DFT results

formula, symmetry, theory, result
monoclinic Cs2Sm2ZrS6, No. 12, r2SCAN+rVV10, "electron DOS effective mass 0.86 m_0; NC (300 K) 2e+19 cm^-3; energy separation to the next conduction band 0.37 eV; mh* 0.94 m_0; m*_DOS,h 2.1 m_0; 300 K effective density of valence-band states NV 7.8e+19 cm^-3"
rhombohedral Ba8PN3Br4, No. 166, r2SCAN+rVV10, V/N 30.9 Å^3/atom
orthorhombic Sr2RhPtSn4, No. 38, r²SCAN, Re εr at 633 nm wavelength 2.0; imaginary dielectric function ε2(633 nm) 12
tetragonal ZnIn2SnAs4, No. 121, r2SCAN+rVV10, energy above the hull (EAH) 6 meV atom⁻¹; E_coh per atom 3.13 eV per atom; density 5.58 g/cm³; SOC-corrected formation energy -0.298 eV per atom
orthorhombic Mg5Ga2As6, No. 55, HSE, calculated minimum direct energy gap 0.15 eV; calculated Eg (with SOC) 0.10 eV; calculated SOC-corrected minimum direct gap 0.16 eV
tetragonal Ag5AlCl8, No. 119, HSE, calculated minimum direct energy gap 3.22 eV; calculated Eg (with SOC) 3.16 eV
triclinic C12H26N6O8, No. 2, r2SCAN+rVV10, Pugh's ratio B/G 2.47; compressional wave velocity 5.04 km s⁻¹; shear sound velocity 2.59 km s⁻¹; average elastic wave velocity vm 2.90 km s⁻¹; Debye temperature θD 435 K; theoretical minimum κL 1.4 W/(m·K)
orthorhombic BiCu2S3, No. 43, r²SCAN, C11 75.7 GPa; C12 47.7 GPa; C13 42.5 GPa; C22 114 GPa; C23 69.6 GPa; C33 58.0 GPa